DFT results

Formula, Symmetry, Method, net magnetic moment μ [Bohr magnetons per atom]
tetragonal HfTcN, #129, r2SCAN, 0.00
α-cadmium orthotellurate, -, r2SCAN+rVV10, 0.00
Na3ScCl6, P21/c, r2SCAN+rVV10, 0.00
orthorhombic PbIBr (lead bromide iodide), #62, rev-vdW-DF2, 0.00